r2SCAN gives ZrTiSnC (space group P63mc) an abs. cross section per particle volume (small sphere in water, 400–700 nm) of 13 μm²/μm³ and an abs. cross section per particle volume (small sphere in water, 700–1350 nm) of 6.7 μm²/μm³.